DFT results

We ran HSE06 + one-dimensional multiphonon theory on Ge-site vanadium in rutile GeO₂ (M_tot = 1 μ_B at q = 0, M_tot = 2 μ_B at q = -1) (remark: other routes probably dominate; such values missed their lab check badly, and real capture can be far faster) and found that its electron capture cross section by direct multiphonon emission at 300 K for the defect in charge state 0 is 1e-20 cm², its electron capture cross section by direct multiphonon emission at 150 K for the defect in charge state 0 is 1.5e-20 cm², its electron capture cross section by direct multiphonon emission at 450 K for the defect in charge state 0 is 8.3e-21 cm², its nonradiative electron capture coefficient at 300 K, direct multiphonon emission, for a center initially in charge state 0 is 2.3e-13 cm³/s and its apparent activation energy for thermally activated electron capture, from σn(T) near 300 K, capture at charge 0 is -0.01 eV.
When a substitutional Bi atom neighboring a substitutional Bi atom in Si (M_tot = 1 μ_B at q = +1, M_tot = 0 μ_B at q = 0) is calculated with HSE06 + one-dimensional multiphonon theory (remark: one charge is never the lowest (negative U); it has rearranged away from the named sites; the pair isn't bound at some charges; one vibration describes it poorly; from an extrapolated curve; near or past the s-wave limit, so it only shows fast capture; such values missed their lab check badly, and real capture can be far faster), the electron capture cross section by direct multiphonon emission at 300 K for the defect in charge state +1 is 4.5e-12 cm², the electron capture cross section by direct multiphonon emission at 150 K for the defect in charge state +1 is 1.2e-11 cm², the electron capture cross section by direct multiphonon emission at 450 K for the defect in charge state +1 is 2.4e-12 cm², the nonradiative electron capture coefficient at 300 K, direct multiphonon emission, for a center initially in charge state +1 is 9.3e-05 cm³/s and the apparent activation energy for thermally activated electron capture, from σn(T) near 300 K, capture at charge +1 is -0.04 eV.
When Cu on Al's site in rhombohedral LaAlO3 (R-3c) (net spin 2 μB at charge 0 and 1 μB at charge -1) is calculated with HSE06 + one-dimensional multiphonon theory (remark: other routes probably dominate; such values missed their lab check badly, and real capture can be far faster), the σp(T = 300 K) for direct multiphonon capture of a hole at a defect of charge -1 is 2.6e-17 cm², the σp(T = 150 K) for direct multiphonon capture of a hole at a defect of charge -1 is 2e-17 cm², the σp(T = 450 K) for direct multiphonon capture of a hole at a defect of charge -1 is 4.6e-17 cm², the Cp (300 K, direct multiphonon capture, defect charge q = -1 before capture) is 1.9e-10 cm³/s and the activation energy of the hole capture cross section near 300 K for charge state -1 is 0.03 eV.
When Ga-site As in GaN (M_tot = 0 μ_B at q = +2, M_tot = 1 μ_B at q = +1) is calculated with HSE06 + one-dimensional multiphonon theory (remark: one charge is never the lowest (negative U); from an extrapolated curve; such values missed their lab check badly, and real capture can be far faster), the electron capture cross section by direct multiphonon emission at 300 K for the defect in charge state +2 is 4.9e-14 cm², the electron capture cross section by direct multiphonon emission at 150 K for the defect in charge state +2 is 1.8e-14 cm², the nonradiative electron capture coefficient at 300 K, direct multiphonon emission, for a center initially in charge state +2 is 1.3e-06 cm³/s and the apparent activation energy for thermally activated electron capture, from σn(T) near 300 K, capture at charge +2 is 0.05 eV.
We ran HSE06 + one-dimensional multiphonon theory on Pt on Ti's site in tetragonal SrTiO3 (I4/mcm) (net spin 1 μB at charge +1 and 0 μB at charge 0) (remark: the carrier changes its orbital on the way; depends on the cell's size; may include a distortion of the host itself; other routes probably dominate; such values missed their lab check badly, and real capture can be far faster) and found that its electron capture cross section by direct multiphonon emission at 300 K for the defect in charge state +1 is 1.7e-24 cm², its electron capture cross section by direct multiphonon emission at 450 K for the defect in charge state +1 is 1.4e-23 cm², its nonradiative electron capture coefficient at 300 K, direct multiphonon emission, for a center initially in charge state +1 is 1.9e-17 cm³/s and its apparent activation energy for thermally activated electron capture, from σn(T) near 300 K, capture at charge +1 is 0.10 eV.
When Sn-site Au in rutile SnO₂ (P4₂/mnm) (M_tot = 0 μ_B at q = +1, M_tot = 1 μ_B at q = 0) is calculated with HISS + one-dimensional multiphonon theory with HSE06 coupling (remark: from an extrapolated curve; such values missed their lab check badly, and real capture can be far faster), the electron capture cross section by direct multiphonon emission at 300 K for the defect in charge state +1 is 9.4e-15 cm².
We ran HISS + one-dimensional multiphonon theory with HSE06 coupling on a vacancy on the O sublattice neighboring Hf-site Y in monoclinic HfO₂ (oxygen site having 3 hafnium neighbours, mean distance 2.08 Å, excess of spin-up over spin-down worth 1 μB at charge 0 and 0 μB at charge -1) (remark: other routes probably dominate; depends on where the coupling is taken; such values missed their lab check badly, and real capture can be far faster) and found that its electron capture cross section by direct multiphonon emission at 300 K for the defect in charge state 0 is 9e-17 cm².
When a vacancy on the C sublattice neighboring C-site N in 4H-SiC (C h site and C k site, spin polarization 0 μB at q=+1, 1 μB at q=0, metastable atomic arrangement at q=0) is calculated with HSE06 + one-dimensional multiphonon theory (remark: from an extrapolated curve; other routes probably dominate; such values missed their lab check badly, and real capture can be far faster), the electron capture cross section by direct multiphonon emission at 300 K for the defect in charge state +1 is 9.7e-16 cm², the electron capture cross section by direct multiphonon emission at 150 K for the defect in charge state +1 is 1.4e-15 cm², the electron capture cross section by direct multiphonon emission at 450 K for the defect in charge state +1 is 8.8e-16 cm², the nonradiative electron capture coefficient at 300 K, direct multiphonon emission, for a center initially in charge state +1 is 1.9e-08 cm³/s and the apparent activation energy for thermally activated electron capture, from σn(T) near 300 K, capture at charge +1 is -0.01 eV.